{"compound": "Ba2AuO2I", "space_group": "R-3m", "method": "r2SCAN+rVV10", "bulk modulus [GPa]": 45, "shear modulus [GPa]": 14, "Young's modulus [GPa]": 38}